First-principles data

crystal  symmetry  functional  bulk modulus B0 [GPa]
Ge4 Si3 Sn1 Zr8  Cm, #8  PET-OMat-S (machine-learned potential)  121
Al3 B10 Mg2  P6/mmm, #191  MACE-MPA-0 (machine-learned potential)  225
K2 Mg1 S1 Se3 Zr1  Pm, #6  DFT (r2SCAN)  44
K2LiScCl6  I4/m  MACE-MPA-0+D3(BJ) (machine-learned potential)  28